* CrZrMg₂ [#12]: r²SCAN net magnetic moment 0.56 μB per atom
* NiFe₃ [#194]: r²SCAN net magnetic moment 2.35 μB per atom
* SnMnZn₂O₆ [#163]: r²SCAN+U+rVV10 net magnetic moment 0.00 μB per atom
* AlAg₂BO₄ [#14]: r²SCAN net magnetic moment 0.00 μB per atom
* Zn₂IrMg [#225]: r²SCAN net magnetic moment 0.00 μB per atom
* WPdO₄ [#65]: r²SCANh net magnetic moment 0.00 μB per atom
* Hf₃S₅ [#88]: r²SCAN+rVV10 net magnetic moment 0.00 μB per atom
* MnFe8P [P63/mmc]: r²SCAN net magnetic moment 2.33 μB per atom
* NaSbTe₂ [#166]: r²SCAN+rVV10 net magnetic moment 0.00 μB per atom
* D019 SnMn₃: r²SCAN net magnetic moment 0.00 μB per atom
* lithium metaborate [#9]: r²SCAN net magnetic moment 0.00 μB per atom
* AlFeMn₂O₆ [#146]: r²SCAN+U (remark: the magnetic order is undecided) net magnetic moment 0.00 μB per atom
* Li₂VPO₄F₂ [#62]: r²SCAN+U (remark: the magnetic order is undecided) net magnetic moment 0.20 μB per atom
* GaSi5 [P-3m1]: r²SCAN net magnetic moment 0.00 μB per atom
* TcMgB₄ [#65]: r²SCAN net magnetic moment 0.00 μB per atom
* La2Co2S5 [P21/c]: r²SCAN+rVV10 (remark: the magnetic order is undecided) net magnetic moment 0.00 μB per atom